Calculated properties

With PBE, we obtain for Rb substituting for Cs in Cs2MnTe2 (space group C2/c) (1 in 12) a net spin moment of the cell of 0.000 μB and a largest spin moment on one atom of 4.110 μB. Calculations on a neutral Ga vacancy (site 3 of 3) in In3Ga3Al2N8 (space group P3m1) (48-atom cell) with PBEsol (remark: doubtful: the moment doesn't fit the electron count, so bands are partly filled on this k-mesh) yield a net spin moment of the cell of 2.755 μB and a largest spin moment on one atom of 0.492 μB. Calculations on Hf substituting for Ta in ferroelectric LiTaO3 (space group R3c) (25% Hf) with PBEsol yield a net spin moment of the cell of 1 μB and a largest spin moment on one atom of 0.131 μB. With mBJ, we obtain for a substitutional gold impurity at the platinum site in half-Heusler ScPtSb (space group F-43m, No. 216) (1-in-8 replacement) (remark: doubtful) a net spin moment of the cell of 0.003 μB and a largest spin moment on one atom of 0.000 μB. With PBEsol, we obtain for a substitutional aluminum impurity at the silicon site in β-Si₃N₄ (16.7% Al substitution) (remark: doubtful) a net spin moment of the cell of 0.319 μB and a largest spin moment on one atom of 0.155 μB. With LAK, we obtain for a neutral missing phosphorus atom in GaP (supercell size: 32 atoms) (remark: doubtful) a net spin moment of the cell of 0.002 μB and a largest spin moment on one atom of 0.000 μB. With revTPSS, we obtain for a substitutional gallium impurity at the germanium site (4-fold site) in SnGe₄SiN₈ (space group C2/m, No. 12) (1-in-8 replacement) a net spin moment of the cell of 0.939 μB and a largest spin moment on one atom of 0.102 μB. With LDA, we obtain for a neutral Ga vacancy (site 1 of 4) in ScGa4Al3N8 (space group Pm) (32-atom cell) (remark: doubtful: the cell, or its vacuum, may be too small for this result) a net spin moment of the cell of 1 μB and a largest spin moment on one atom of 0.763 μB. Calculations on Br substituting for Te in BaCd2CTe (space group P3m1) (1 in 6) with PBE+D3 (remark: doubtful: the moment doesn't fit the electron count, so bands are partly filled on this k-mesh) yield a net spin moment of the cell of 0.778 μB and a largest spin moment on one atom of 0.124 μB. With SCAN, we obtain for a neutral Ge interstitial in Ge5Si (space group R3) (24-atom cell) (remark: doubtful) a net spin moment of the cell of 0.458 μB and a largest spin moment on one atom of 0.036 μB. Calculations on a substitutional tellurium impurity at the antimony site in CsHgSb (space group P6₃/mmc, No. 194) (1-in-8 replacement) with WC (remark: doubtful) yield a net spin moment of the cell of 0.000 μB and a largest spin moment on one atom of 0.000 μB. With r2SCAN, we obtain for a neutral Cu interstitial in MgCo2S4 (space group Fd-3m) (28-atom cell) a net spin moment of the cell of 0.906 μB and a largest spin moment on one atom of 0.820 μB. With LDA, we obtain for a neutral As vacancy in Al2PAs (space group P-4m2) (32-atom cell) (remark: doubtful: the moment doesn't fit the electron count, so bands are partly filled on this k-mesh) a net spin moment of the cell of 0.887 μB and a largest spin moment on one atom of 0.145 μB. With r2SCAN, we obtain for a substitutional gallium impurity at the magnesium site (next to 1 Se and 3 Te) in Mg₃SeTe₂ (space group P6₃mc, No. 186) (1-in-18 replacement) (remark: doubtful) a net spin moment of the cell of 0.334 μB and a largest spin moment on one atom of 0.086 μB. With r2SCAN, we obtain for a neutral missing nitrogen atom (site 3 of 4) in alpha-Ge₃N₄ (supercell size: 28 atoms) (remark: doubtful) a net spin moment of the cell of 0.334 μB and a largest spin moment on one atom of 0.033 μB. Calculations on a neutral missing aluminum atom (next to 1 Al and 3 Se) in Al₂SeS (space group R3m, No. 160) (supercell size: 28 atoms) with PBE+D3(BJ) yield a net spin moment of the cell of 0.933 μB and a largest spin moment on one atom of 0.046 μB. Calculations on a neutral Al-on-As antisite (site 3 of 7) in Ga4Al3As7 (space group Cm) (42-atom cell) with r2SCAN (remark: doubtful: the moment doesn't fit the electron count, so bands are partly filled on this k-mesh) yield a net spin moment of the cell of 1.475 μB and a largest spin moment on one atom of 0.128 μB. With PBEsol, we obtain for a neutral nitrogen interstitial in ScIn₂AlN₄ (space group Cmmm, No. 65) (supercell size: 32 atoms) (remark: doubtful) a net spin moment of the cell of 0.495 μB and a largest spin moment on one atom of 0.061 μB. With vdW-DF-C09, we obtain for a substitutional antimony impurity at the selenium site (site 2 of 3) in W₂Mo₂S₅Se₃ (space group P3m1, No. 156) (16.7% Sb substitution) (remark: doubtful) a net spin moment of the cell of 0.077 μB and a largest spin moment on one atom of 0.045 μB. With SCC-DFTB+LJ (tight binding), we obtain for nitrogen on a lattice site in a sheet of C (3.12% N substitution) (remark: doubtful) a net spin moment of the cell of 0.350 μB and a largest spin moment on one atom of 0.037 μB. Calculations on a substitutional fluorine impurity at the oxygen site (site 2 of 4) in CaZn₃O₄ (space group R3m, No. 160) (25% F substitution) with PBEsol (remark: doubtful) yield a net spin moment of the cell of 0.188 μB and a largest spin moment on one atom of 0.030 μB. Calculations on a substitutional antimony impurity at the selenium site (site 1 of 3) in Mo₂SSe₃ (space group P3m1, No. 156) (1-in-12 replacement) with r2SCAN+D3(BJ) (remark: doubtful: the moment doesn't fit the electron count, so bands are partly filled on this k-mesh) yield a net spin moment of the cell of 0.876 μB and a largest spin moment on one atom of 0.118 μB. With PBE, we obtain for a substitutional copper impurity at the nickel site in half-Heusler ZrNiSn (space group F-43m, No. 216) (25% Cu substitution) (remark: doubtful) a net spin moment of the cell of 0.294 μB and a largest spin moment on one atom of 0.024 μB. With LDA, we obtain for a substitutional tellurium impurity at the iodine site (next to 3 Pb) in PbSnI₄ (space group R-3m, No. 166) (6.25% Te substitution) (remark: doubtful) a net spin moment of the cell of 0.000 μB and a largest spin moment on one atom of 0.000 μB. Calculations on a neutral nitrogen interstitial in YGa₂N₃ (space group P3m1, No. 156) (supercell size: 24 atoms) with PBE yield a net spin moment of the cell of 0.917 μB and a largest spin moment on one atom of 0.243 μB. Calculations on a neutral antimony interstitial in Na₃Sb (space group Cmcm, No. 63) (32-atom simulation cell, -1.2% equibiaxial strain parallel to (11-20)) with PBE0 (remark: doubtful) yield a net spin moment of the cell of 1 μB. With r2SCAN, we obtain for a substitutional phosphorus impurity at the selenium site (site 2 of 4) in Cd₃Hg₃S₂Se₄ (space group P3m1, No. 156) (1-in-12 replacement) (remark: doubtful: the moment doesn't fit the electron count, so bands are partly filled on this k-mesh) a net spin moment of the cell of 0.556 μB and a largest spin moment on one atom of 0.074 μB. With r2SCAN+D3(BJ), we obtain for P substituting for S (site 3 of 3) in Hf2S3Se (space group P3m1) (1 in 12) (remark: doubtful) a net spin moment of the cell of 0.222 μB and a largest spin moment on one atom of 0.047 μB. Calculations on a substitutional silver impurity at the zinc site in MgZnO₂ (space group Pmc2₁, No. 26) (1-in-8 replacement) with PBEsol yield a net spin moment of the cell of 1 μB and a largest spin moment on one atom of 0.301 μB. Calculations on P substituting for O (3-fold site) in HfO2 (space group Pca21) (1 in 16) with r2SCAN yield a net spin moment of the cell of 1 μB and a largest spin moment on one atom of 0.387 μB. Calculations on a neutral missing indium atom in InAl₃N₄ (space group P3m1, No. 156) (supercell size: 32 atoms) with PBE+D3(BJ) (remark: doubtful: the moment doesn't fit the electron count, so bands are partly filled on this k-mesh) yield a net spin moment of the cell of 2.102 μB and a largest spin moment on one atom of 0.383 μB. With BLYP, we obtain for a neutral Si vacancy (site 1 of 2) in HfGeSi2O8 (space group C2) (24-atom cell) a net spin moment of the cell of 4 μB and a largest spin moment on one atom of 0.693 μB.